Simulation summary

## K₂TaNbO₆ (space group No. 107)
DFT-PBEsol results
ΔH_mix relative to KNbO₃ (P4mm) and KTaO₃ (P4mm): 1.904 meV per atom